formula; case; functional; remark; result
gas-phase reaction SiMe3(NHiPr) → SiHMe3 + HN=CMe2; -; CCSD(T)//PBE0-D3(BJ); not checked against measurements; heat of reaction at 298 K (ΔH, negative if exothermic) 134.9 kJ mol⁻¹
CO adsorbed on Si(100)-(2×1), with one F on each dimer atom; coverage 0.85 per nm², reacted: its C on 2 Si, inserted into a surface bond, and in the surface 1 Si-Si bond opened; r2SCAN+rVV10; "not checked against measurements; other products may be lower"; reactive adsorption energy relative to the gas-phase molecule (negative = exothermic) -0.45 eV